formula & symmetry & case & functional & remark & surface energy per unit area [J m⁻²] \\
\hline
Cs$_{4}$Bi$_{2}$O$_{5}$ & Cmcm & (001) facet & r2SCAN+rVV10 & - & 0.32 \\
Mg$_{29}$In$_{2}$Te$_{32}$ & P$\bar{4}$2m & (221) facet & r2SCAN+rVV10 & may be polar & 0.57 \\